Compound  Case  Method  Remark  ⟨d⟩ of the stretching bonds [Å]
amorphous SiO2 with 4.1 OH/nm²  band of the Si-O stretch of OH bonded to Si (mixed with the motion of the slab's own bonds; the higher in wavenumber of 2 such; one mode per cell) at the reacting site before the step O-H* + O-Si(nPr)Cl2* → (O)2Si(nPr)Cl* + HCl (earlier: Si(nPr)Cl3 binds at O-H and loses Cl as HCl), 1.5 nm² supercell  rev-vdW-DF2  one small patch, and a learned potential made the glass  1.624
β-Si3N4(0001) with 6.0 NH2 and 6.0 NH per nm²  band of the symmetric N-H stretch of NH2 bonded to Si (one mode per cell) at the reacting site after the step N-H* + HfI4 → N-HfI3* + HI, 1.5 nm² cell  rev-vdW-DF2  the product may have lower forms  1.022
clean p(2×2)-reconstructed Si(100) surface with asymmetric dimers  band of the antisymmetric C-H stretch of CH3 bonded to N (the higher in wavenumber of 2 such; 9 modes per cell) at the reacting site after the step HfCp(NMe2)3 → Hf(C5H5)(NMe2)2* + NMe2*, 1.2 nm² supercell  rev-vdW-DF2  the product may have lower forms  1.104